DFT results

Calculations on monoclinic W4NbS10 (Cm) with r²SCAN yield a computed energy gap of 0.0 eV.
Calculations on a (111)-oriented slab of Mn8N (around 8 Å in thickness) with PBEsol+DMFT yield a largest lasting magnetic moment of any d shell in the paramagnetic regime of 2.994 μ_B and a max. instantaneous d moment of 3.331 μ_B.